{"compound": "BiCa2Na3O6", "space_group": "Fddd", "method": "r²SCAN", "distance to the next valence band [eV]": 0.00}
{"compound": "C18H18N2", "space_group": "P-1", "method": "r2SCAN+rVV10", "distance to the next valence band [eV]": 0.11}
{"compound": "W2InCuO8", "space_group": "C2/c", "method": "r²SCAN", "distance to the next valence band [eV]": 0.04}
{"compound": "Al3AsTe3", "space_group": "Cm", "method": "r2SCAN+rVV10", "distance to the next valence band [eV]": 0.82}
{"compound": "C20H36Sn2", "space_group": "P-1", "method": "r2SCAN+rVV10", "distance to the next valence band [eV]": 1.01}
{"compound": "NaSbTeSe", "space_group": "R3m", "method": "r2SCAN+rVV10", "distance to the next valence band [eV]": 0.65}
{"compound": "K4TlI5", "space_group": "I4/m", "method": "r2SCAN+rVV10", "distance to the next valence band [eV]": 0.75}
{"compound": "C11H15N5S", "space_group": "P-1", "method": "r2SCAN+rVV10", "distance to the next valence band [eV]": 0.07}
{"compound": "Mo4URb6O18", "space_group": "C2/c", "method": "r²SCAN", "distance to the next valence band [eV]": 0.00}
{"compound": "Al2CaAs2O7", "space_group": "R32", "method": "r²SCAN", "distance to the next valence band [eV]": 0.00}
{"compound": "Sr2CuO2Br", "space_group": "R-3m", "method": "r²SCAN", "distance to the next valence band [eV]": 0.05}
{"compound": "CdCaK2Sb2", "space_group": "P-4m2", "method": "r2SCAN+rVV10", "distance to the next valence band [eV]": 0.00}